First-principles data

## MoRh3Pt4 [I4/mmm]
GGA-PBEsol results
formation energy: -0.2 eV per atom

## NbZn4 [R-3m]
HSE06 hybrid DFT results
formation energy: 0.1 eV per atom

## Li3GaH6 [C2/m]
RPA@r2SCAN results
formation energy: -0.2 eV per atom

## ordered Cu2HgSn0.5Ge0.5Se4 [Amm2]
r2SCAN meta-GGA results
remark: doubtful: it includes the strain energy of another functional's geometry
formation energy: -0.3 eV per atom

## LiCu3 [Pm-3m]
HSE06 hybrid DFT results
formation energy: 0.0 eV per atom

## Ba2La2ZnW2O12 [R-3]
SCAN results
remark: doubtful: it includes the strain energy of another functional's geometry
formation energy: -3.0 eV per atom

## Ta2MoS4Te2 [P3m1]
GAM results
remark: doubtful: it includes the strain energy of another functional's geometry
formation energy: -0.4 eV per atom

## RuCu7 [Fm-3m]
HSE06 hybrid DFT results
remark: doubtful: it includes the strain energy of another functional's geometry
formation energy: 0.2 eV per atom